DFT results

Crystal; Symmetry; System; Theory; Result
LuScSe2; P4/mmm; -; HSE06; softest optical mode frequency at q = 0 (negative if unstable) 32.27 cm-1
trigonal Zr2Sn2PtS10; #164; at 1 GPa; r2SCAN+D3(BJ); softest optical mode frequency at q = 0 (negative if unstable) 18.33 cm-1
trigonal elemental selenium; -; (10-10)-plane biaxial strain: -1.5%; r2SCAN+D3(BJ); softest optical mode frequency at q = 0 (negative if unstable) 107.7 cm-1
TiV3; P4/nmm; -; PBEsol; softest optical mode frequency at q = 0 (negative if unstable) 37.85 cm-1
cubic IrRhCdGa; #216; -; r²SCAN; softest optical mode frequency at q = 0 (negative if unstable) 143.8 cm-1
rhombohedral Y2OSeF2; #166; -; r²SCAN; "softest optical mode frequency at q = 0 (negative if unstable) 70.19 cm-1; direction-averaged optical dielectric constant 4.513; n_∞ (orientational average) 2.124; n_e − n_o -0.060"
cubic gallium monoarsenide; -; strained +4.5% in shear between [001] and [110]; AM05; softest optical mode frequency at q = 0 (negative if unstable) 259.8 cm-1
Ge5Si3; R3m; -1.2% uniaxial strain along [11-20]; HSEsol; softest optical mode frequency at q = 0 (negative if unstable) 62.20 cm-1
trigonal CdZn3SSe3; #156; -; PBEsol; softest optical mode frequency at q = 0 (negative if unstable) 33.08 cm-1
monoclinic Bi2SSe2; #12; -; r2SCAN+D3(BJ); softest optical mode frequency at q = 0 (negative if unstable) 33.92 cm-1
rhombohedral HgZn5S4Te2; #146; strained +1.5% in shear between [11-20] and [0001]; PET-OMAD-S (machine-learned potential); softest optical mode frequency at q = 0 (negative if unstable) 40.79 cm-1
orthorhombic PtAu5; #65; -; HSE06; softest optical mode frequency at q = 0 (negative if unstable) 67.48 cm-1